Computed values

| compound | case | method | remark | Voronoi spin population of the atom [electrons] |
|---|---|---|---|---|
| monoclinic HfO2 | Sr–W complex (Sr_Hf–W_Hf), charge +1, spin 1/2, about C1 symmetry, nucleus: Hf with 7 O at 2.04 to 2.27 Å, 3.89 Å from the atom with the most spin | r2SCAN on HSE06 geometries | this charge is never the stable one | 0.005 |